Simulation summary

Ta3Mo (space group P21/m, monoclinic) by r2SCAN+D3(BJ)+SOC -> D(E) averaged from about 0.2 eV below to about 0.2 eV above E_F 0.881 states/eV per atom
SrAl4Ga2 (space group Pmm2, orthorhombic) by MACE-MPA-0 (machine-learned potential) -> E_f -0.15 eV per atom
Ca2Ag4ZnAl3 (space group P-4m2), Au substituting for Ag (site 3 of 3), 1 in 16 by DFT-r2SCAN -> D(E) averaged from about 0.4 eV below to about 0.4 eV above E_F 0.480 states/eV per atom
TlIn4I5 (space group Immm, orthorhombic), neutral copper interstitial, 30-atom cell, from the pure elements by DFT-r2SCAN -> formation enthalpy 2.20 eV
1T-NbTe2 (space group P-3m1, trigonal), bismuth on the tellurium site, 25% Bi by WC -> D(E) averaged from about 0.4 eV below to about 0.4 eV above E_F 0.685 states/eV per atom
In2GaAl5N8 (space group Cm), neutral N vacancy (site 8 of 8), 32-atom cell, from the pure elements by DFT-r2SCAN -> formation enthalpy 4.87 eV
Pb8Sn2S8TeSe (space group Amm2) by DFT-HSE06 (remark: doubtful: the cell and its end members may not have kept one structure) -> mixing energy relative to Pb4SnS4Se and Pb4SnS4Te in the I4mm structure 5.658 meV per atom
TaNb14Rh (space group P4/mmm, tetragonal), neutral vacant niobium site (site 3 of 5), 32-atom cell, from the pure elements by SOGGA (remark: doubtful: it includes the strain energy of another functional's geometry) -> formation enthalpy 3.64 eV
ScAu4 (space group I4/m, tetragonal) by DFT-r2SCAN -> D(E) averaged from about 0.2 eV below to about 0.2 eV above E_F 0.275 states/eV per atom
LaIrAl2 (space group R3m, rhombohedral), cobalt on the iridium site, 1 in 16 by DFT-HSE06 -> D(E) averaged from about 0.4 eV below to about 0.4 eV above E_F 0.552 states/eV per atom
MgNi2IrO6 (space group R3, rhombohedral), cobalt on the nickel site (site 1 of 2), 1 in 8 by r2SCAN+rVV10 -> net spin magnetic moment per cell 11 μB, maximum local spin moment 1.385 μB
Na2Ga2GeS6 (space group Fdd2), neutral Na interstitial, 44-atom cell by DFT-HSE06 -> calculated largest eigenvalue gap in the neighborhood of the Fermi level 2.522 eV, calculated E_LUMO − E_HOMO 0.965 eV, net spin magnetic moment per cell 1 μB, maximum local spin moment 0.194 μB; vs experiment: undoped Na2Ga2GeS6 (orthorhombic, Fdd2): band gap = 3.29 eV